Calculated properties

We ran r2SCAN on SrAg8Zn4 in I4/mmm and found that its DOS at EF is 0.34 per eV per atom.